Simulation summary

Crystal & Symmetry & System & Theory & Result \\
\hline
hexagonal PdFe3Co4 & P-6m2 & - & LDA & density of electronic states g(E) within roughly 0.2 eV on either side of the Fermi level 1.717 states/eV per atom; spin polarization near the Fermi level -6.77 %; maximum site-projected spin moment 2.173 μ_B \\
tetragonal VHfSi & P4/nmm & - & LAK & density of electronic states g(E) within roughly 0.2 eV on either side of the Fermi level 0.384 states/eV per atom \\
hexagonal PbZnSi4N2 & P-6m2 & - & rVV10 & density of electronic states g(E) within roughly 0.2 eV on either side of the Fermi level 0.423 states/eV per atom \\
CoPtSi & P4/nmm & - & TASK & density of electronic states g(E) within roughly 0.2 eV on either side of the Fermi level 0.684 states/eV per atom \\
orthorhombic Ta3P4 & Immm & - & rSCAN & density of electronic states g(E) within roughly 0.2 eV on either side of the Fermi level 0.390 states/eV per atom \\
GaTa2C MAX phase & P6_3/mmc & 8 GPa & rSCAN & density of electronic states g(E) within roughly 0.2 eV on either side of the Fermi level 0.336 states/eV per atom \\
Ta6FeBi2 & P-62m & on the lattice of Zr6FeBi2 & HSE06 & density of electronic states g(E) within roughly 0.2 eV on either side of the Fermi level 0.772 states/eV per atom \\
rhombohedral SnCd4STe4 & R-3m & - & PBEsol & density of electronic states g(E) within roughly 0.2 eV on either side of the Fermi level 0.149 states/eV per atom \\
hexagonal Ga2Pu & P6/mmm & - & HISS & density of electronic states g(E) within roughly 0.2 eV on either side of the Fermi level 0.394 states/eV per atom; spin polarization near the Fermi level -39.68 %; maximum site-projected spin moment 4.954 μ_B \\
hexagonal Nb3Zr3Ge2Si & P-62m & - & r2SCAN & density of electronic states g(E) within roughly 0.2 eV on either side of the Fermi level 0.615 states/eV per atom \\
1T-moly disulfide & - & 2 GPa & non-SCC DFTB+LJ (tight binding) & density of electronic states g(E) within roughly 0.2 eV on either side of the Fermi level 0.403 states/eV per atom; average v_F 4.620 10⁵ m/s \\
Mo2TaS6 & C2/m & - & r²SCAN+rVV10 & density of electronic states g(E) within roughly 0.2 eV on either side of the Fermi level 0.169 states/eV per atom \\